MoP (P-6m2), Nb migration by the vacancy mechanism, on Mo's site, paired with a vacancy of Mo, rich limits set by the pure elements or spontaneous vacancies, ignoring other compounds
functional: DFT-r2SCAN
remark: this method missed its lab check; a structure wasn't relaxed in its final electronic state; diffusion in real samples may be far faster
activation energy of diffusion with equilibrium vacancies (Mo-rich): 6.35 eV
activation energy of diffusion with equilibrium vacancies (P-rich): 4.94 eV

amorphous Ga-Zn oxide (Ga:Zn = 1:1), O atom (bonded to 1 Ga and 3 Zn at 1.84 to 2.17 Å), defect-free, quenched sample 5
functional: HSE06 on r²SCAN geometries
remark: such values missed their lab check; a learned potential made the glass
quadrupole coupling C_Q of ¹⁷O: 3.30 MHz

wurtzite zinc oxide, Rh atom occupying a Zn lattice site, +2 charge state, S = 1/2, symmetry close to Cs
functional: PBEsol on HSE06 geometries
net spin on all the O atoms: 0.38 electrons
net spin on all the Rh atoms: 0.56 electrons
net spin on all the Zn atoms: 0.05 electrons

α-AlF3(01-12) at its sixfold site, reaction Al* + 3 F* + 2 PMe3(g) → Al vacancy + AlF3(PMe3)2(g) at a top Al atom (originally bonded to 6 F), 1.92 nm² cell
functional: RPBE//r²SCAN+rVV10
remark: not checked against measurements
overall reaction energy per atom removed: 1.71 eV

4H-silicon carbide (P6₃mc), pair made of a Cl atom occupying a C lattice site and a B atom occupying a C lattice site, 4H polytype, charge -1, C1 symmetry, local vibrational mode: the only one, mainly a stretch of Si-B
functional: DFT-r2SCAN
remark: may lie within the host's longitudinal optical band
isotope shift of the harmonic wavenumber (¹⁰B in place of ¹¹B at the defect's B): 32.3 cm-1
isotope shift of the harmonic wavenumber (³⁰Si in place of ²⁸Si at a Si 1.85 Å from the defect's B): -4.0 cm-1

reaction HCOOH* → HCO* + OH* on Ru(10-15) precovered with 2.4 Me-amd per nm², 1.69 nm² cell, Me-amd: N,N'-dimethylacetamidinate
functional: rev-vdW-DF2
remark: this method missed its lab check on clean surfaces' barriers
activation barrier from the adsorbed reactant: 0.22 eV

SiO₂ glass of ordinary density modelled by the bond-switching method, reaction Si-O + HBr → Si-Br + H-O of one molecule with one Si-O bond, at one Si–O–Si linkage of 133°, 1.63 Å breaking bond selected for a low-energy final state, target Si bonded to 4 O, leaving O to 2 Si
functional: rev-vdW-DF2 on r²SCAN+rVV10 geometries
remark: not checked against measurements; the glass is a bond-switching model
energy of the molecule beside the bond before it reacts (relative to the free gas and the empty glass): -0.45 eV

Ru on a Ni site at the Σ7 (321)[-111] symmetric tilt grain boundary of CsCl-structured NiAl, replacing Ni at the most compressed boundary site, coverage of one solute atom per 0.92 nm²
functional: DFT-r2SCAN
remark: not checked against measurements
segregation energy from a substitutional site in bulk NiAl (negative if bound): 0.45 eV

transition state of the gas-phase silylation Ni(tmeda)Cl2 + SiH2Cl2 → Ni(SiHCl2)(tmeda)Cl + HCl, singlet path; tmeda: tetramethylethylenediamine
functional: ωB97X-D3(BJ)
remark: spin-contaminated
Ni-Cl distance (breaking bond): 2.58 Å
Ni-Cl Mayer bond order (breaking bond): 0.39
H-Si distance (breaking bond): 1.83 Å
H-Si Mayer bond order (breaking bond): 0.29
Ni-Si distance (forming bond): 2.31 Å
Ni-Si Mayer bond order (forming bond): 0.66

Ge–N bond-breaking reaction of GeF₃-NH₂ (a cluster representing an oxidized germanium nitride surface) with F⁻ in water, 3 extra explicit H2O, [etchant] = 1 M, associative pathway
functional: ωB97M-V/SMD//B3LYP-D4
remark: this method missed its lab check
Gibbs energy of the reactant complex relative to the separated reactants (25 °C): 26.7 kJ/mol
Gibbs energy of the first intermediate relative to the separated reactants (adduct, 25 °C): -11.9 kJ/mol
Gibbs energy of the second transition state relative to the separated reactants (2 H transfers, 25 °C): 6.2 kJ/mol
Gibbs energy of the second intermediate relative to the separated reactants (adduct, 25 °C): -33.8 kJ/mol
Gibbs energy of the third transition state relative to the separated reactants (2 H transfers, 25 °C): -22.3 kJ/mol
Gibbs energy of the third intermediate relative to the separated reactants (adduct, 25 °C): -46.0 kJ/mol

amorphous InGaZnO4 with 6.9 OH per nm², Co atom (in a molecule with no bond to the surface; bonded to 7 C) of intact adsorbed CoCp(CO)2, coverage 0.86 per nm²
functional: PBEsol ΔSCF on r²SCAN+rVV10 geometries
remark: not checked against measurements; one small patch, and a learned potential made the glass; the surface is metastable, as it has a lower form; less sure for a transition metal in a compound
core-level Co 2p3/2 binding-energy shift (relative to Co bonded to 7 C in gaseous CoCp(CO)2): -0.38 eV

gaseous Co(EtCp)F, name: (ethylcyclopentadienyl)fluorocobalt
functional: ωB97M-V//ωB97X-D3(BJ)
remark: a ground state's spin is unsure; spin-contaminated
change in the cation's energy on relaxing from the neutral's geometry: -0.24 eV

Ga-Zn-O in the amorphous phase (Ga:Zn at. ratio 1:2), Zn atom (bonded to 4 O; 2.55 Å from the defect) at interstitial H (charge +1; as a hydroxyl; nearest metals Zn at 2.2 Å, Ga at 2.5 Å, Zn at 2.5 Å, Zn at 2.9 Å and Ga at 3.0 Å)
functional: HSE06 on r²SCAN geometries
remark: such values missed their lab check; a learned potential made the glass
quadrupole coupling C_Q of ⁶⁷Zn: 22.6 MHz

polar Pca2₁ phase of Hf₀.₂₅Zr₀.₇₅O₂ with 6.25 cat.% Ca and compensating vacancies on 3.12% of O sites, zero external stress, one Zr₂₃Hf₇Ca₂O₆₂ SQS supercell, one domain, index 1 for the long axis and 3 for the polar axis, pointing along P relative to fluorite
functional: DFT-PBEsol
remark: not checked against measurements
elastic constant C44: 76 GPa
elastic constant C55: 70 GPa
elastic constant C66: 100 GPa

molybdenum (Im-3m), foreign Ge atom on the (110) crystal face, substitutional Ge on a top-layer Mo site at the step foot of unreconstructed vicinal (5 4 -1), 11.5 Å wide terraces, one Ge every 8.1 Å along the [1-11] step direction
functional: DFT-PBEsol
remark: converged only to about 0.04 eV
change in the work function from the clean surface's: 0.00 eV

2×1-reconstructed Si(100) surface with each dimer atom capped by a single hydrogen atom, reaction Si-H* + Si3H8 → Si-SiH2(SiH3)* + SiH4 (ligand exchange on a hydrogen-ended surface), periodic cell with a 1.18 nm² cross section
functional: transition-state theory on rev-vdW-DF2//r²SCAN+rVV10
remark: not checked against measurements
log10 of the rate of crossing the barrier in s⁻¹ (from the gas at 1 Torr, per free site, 100 °C): -22.1
log10 of the rate of crossing the barrier in s⁻¹ (from the gas at 1 Torr, per free site, 200 °C): -17.4
log10 of the rate of crossing the barrier in s⁻¹ (from the gas at 1 Torr, per free site, 300 °C): -14.3
log10 of the rate of crossing the barrier in s⁻¹ (from the gas at 1 Torr, per free site, 400 °C): -12.1
log10 of the rate constant of crossing the barrier in s⁻¹ (from the adsorbed state, 100 °C): -16.3
log10 of the rate constant of crossing the barrier in s⁻¹ (from the adsorbed state, 200 °C): -10.4

the reaction Hf(N(CH3)2)4(NH3)* → Hf(N(CH3)2)4* + NH3* on Hf/N-terminated HfN(100)
functional: RPBE//rev-vdW-DF2
remark: this method puts whole depositions too far uphill
reaction energy (each species adsorbed separately): -1.00 eV

the reaction Ir(C2H4)2(Cp)* → Ir(C2H4)(Cp)* + C2H4* on Ir(111) precovered with 1.2 (Cp) per nm², 1.61 nm² cell
functional: RPBE//rev-vdW-DF2
remark: no saddle was found on the path; it binds differently on the clean surface; the clean surface's value is doubtful
energy of the proposed path's top less that on the clean surface, both relative to the gas: 0.44 eV

amorphous In-Ga-Zn oxide (In:Ga:Zn = 2:1:3), O atom (bonded to 2 In and 1 Zn; 3.36 Å from the defect) at an O vacancy (charge 0; the missing O was bonded to 2 In and 2 Zn; nearest metals In at 1.6 Å, Zn at 1.8 Å, In at 2.3 Å, Zn at 2.5 Å and Zn at 3.4 Å)
functional: LAK on r²SCAN geometries
remark: such values missed their lab check; a learned potential made the glass
quadrupole coupling C_Q of ¹⁷O: 4.78 MHz

zinc-blende gallium arsenide (F-43m), pair made of H in an interstitial position and a Zn atom occupying a Ga lattice site, charge 0, C3v symmetry, local vibrational mode: the highest of 2, mainly a stretch of As-H
functional: RPBE at r²SCAN's lattice
remark: rough, as the stretch pulls hard on its neighbours
harmonic wavenumber (64-site cell, one k-point): 2138 cm-1

reaction Si2H6* → 2 SiH3* on Co/Si-terminated CoSi(100) precovered with 0.6 iPr-dad per nm², 1.56 nm² cell, iPr-dad: 1,4-diisopropyl-1,4-diazabutadiene
functional: harmonic transition-state theory on r²SCAN+rVV10//rev-vdW-DF2
remark: the same calculation in rev-vdW-DF2 missed its lab check on clean surfaces' barriers; the slab's lower magnetic state isn't used
log10 of the reaction probability per collision from the gas (300 °C, if the layer doesn't block it): 0.0

short-circuited RhAl/PbZr₀.₅Ti₀.₅O₃/RhAl (001) heterostructure with Rh-terminated RhAl and with PbZr₀.₅Ti₀.₅O₃ in the tetragonal P4mm phase, 17 cation planes thick, ending in (Zr,Ti)O2, ordered alloy, CsCl-type RhAl strained to fit the film, abrupt single-domain model
functional: LDA on r²SCAN+rVV10 geometries
remark: the same calculation in r2SCAN+rVV10 missed its lab check; the electrode is strained by up to 5.2%; carriers spilled into the film in r2SCAN+rVV10, so barriers and fields reflect a pinned band edge, not the interface; includes any change in the interface's bonding
change in the electron barrier on polarization switching (pointing away from the electrode minus toward it): 1.29 eV

Bi3SbTe6 (R-3m), O on Te's site, an ordered alloy, on the 6c site with 3 Bi neighbours at a mean 3.07 Å
functional: DFT-HSE06
remark: a lower state may be missing; this method missed its lab check
only stable charge: 0.00 e

reaction Rh(acac)(cod)* → Rh(acac)* + cod* on Rh(111) precovered with 1.3 acac per nm², 1.57 nm² cell, acac: acetylacetonate, cod: 1,5-cyclooctadiene
functional: harmonic transition-state theory on RPBE//rev-vdW-DF2
remark: may be too fast, as any rise to the separated fragments isn't counted
log10 of the reaction probability per collision from the gas (300 °C, if the layer doesn't block it): -37.6

thermal ALD of HfSi on Si-terminated HfSi(210) (axes b < c < a) from Hf(N(CH3)2)4, then SiH3Cl, doses: 10 Pa for 2 s then 100 Pa for 10 s, with 5 s purges
functional: a mean-field microkinetic model on optB88-vdW//rev-vdW-DF2 (worse than guessing on published processes)
remark: this model missed its lab check; growth from the precursor alone may be false; the model has no sink for the precursor's carbon, so any that stays limits growth; saturation is unsure, as dense layers rebuild the surface; no growth of HfSi, with solid SiC favoured; that may be false, as this functional puts deposition too far uphill
net Hf growth per cycle (100 °C): 0.00 atoms/nm²
net Si growth per cycle (100 °C): 0.00 atoms/nm²
net Hf growth per cycle (200 °C): 0.00 atoms/nm²
net Si growth per cycle (200 °C): 0.0089 atoms/nm²

amorphous In-Ga oxide (In:Ga = 1:2), O atom (bonded to 2 In and 1 Ga; 3.76 Å from the defect) (the lower in coupling of 2 such) at interstitial H (charge +1; as a hydroxyl; nearest metals Ga at 2.2 Å, Ga at 2.4 Å, Ga at 2.5 Å, In at 2.9 Å and Ga at 3.3 Å)
functional: DFT-r2SCAN
remark: such values missed their lab check; a learned potential made the glass
quadrupole coupling C_Q of ¹⁷O: 4.82 MHz
field-gradient asymmetry η: 0.54

copper at the coincidence-lattice interface between Mo(110) and the Si-terminated (111) face of cubic 3C-SiC, substituting on the most open Mo site, one solute atom per 0.84 nm², matched at 6:5 surface cells, rotated by 19.5°, SiC strained by 2.3% and 0.2%
functional: DFT-r2SCAN
remark: not checked against measurements; an idealized interface, with no sites tried inside the SiC
segregation energy from a substitutional site in bulk Mo (negative if bound): -0.40 eV

bare TiN(100), one impact of a neutral 50 eV Ar atom, incident along the normal, on a line that passes 0.63 Å from N at the top and 1.49 Å from Ti 0.2 Å below the top, slab at 0 K, depths below the host's highest atom, negative above it
functional: r²SCAN molecular dynamics
remark: one trajectory, not a mean
kinetic energy of the slab (at 245.9 fs): 13.55 eV
kinetic energy of the slab (at 370.6 fs): 10.04 eV

GeSe₂ with an amorphous structure, reaction Ge-Se + NH3 → Ge-NH2 + H-Se of one molecule with one Ge-Se bond, a single typical 2.38 Å bond between the attacked Ge (bound to 4 Se) and the leaving Se (bound to 2 Ge, bond angle 80°)
functional: transition-state theory on r²SCAN+rVV10
remark: not checked against measurements; a learned potential made the glass; may be several orders of magnitude too high; a higher saddle may lie on the way; no tunnelling or back reaction
log10 of the rate constant in s⁻¹ (once the molecule is beside the bond, 25 °C): -12.6
log10 of the rate per bond in s⁻¹ (in equilibrium with the gas at 1 bar, 25 °C): -12.6

fluorinated anatase TiO₂(101) with an F coverage of 10.3 nm⁻², reaction TiH3* + F* → Ti vacancy + TiH3F(g) at a top Ti atom (originally bonded to 4 O and 2 F), lateral cell area of 1.16 nm²
functional: HSE06-D3(BJ)//r²SCAN+rVV10
remark: not checked against measurements; a state may be metastable
desorption energy of the etch product: 4.14 eV

intermediate of the gas-phase ligand exchange VOCl3 + Al(N(CH3)2)3 → VO(N(CH3)2)Cl2 + Al(N(CH3)2)2Cl, spin singlet, original and newly formed bonds coexisting
functional: ωB97X-D3(BJ)
entropy at 298 K and 1 bar relative to the separated reactants: -193.2 J/(mol K)
total Hirshfeld charge on the first reactant's atoms: -0.11 e

β-gallium oxide (C2/m), pair made of H in an interstitial position and a N atom occupying an O lattice site, O site in a shell of 3 Ga, mean radius 1.87 Å, charge states +2 and +1 with net moments of 0 μB and 1 μB respectively, the +1 state being metastable
functional: DFT-HSE06
remark: a lower electronic state was found; one charge is never the lowest (negative U); the pair isn't bound at some charges; the host also self-traps holes; such barriers missed their lab check, and real ones can be far lower
classical capture barrier from the configuration-coordinate curves (hole capture at charge +1): 0.27 eV